Computed values

At the ωB97X-D3(BJ) level, the insertion reaction TiBr4 + SiF2 → Ti(SiBrF2)Br3 in the gas phase shows a Hirshfeld charge on the Ti in the product of 0.28 e and a Hirshfeld charge on the Si in the product of 0.32 e.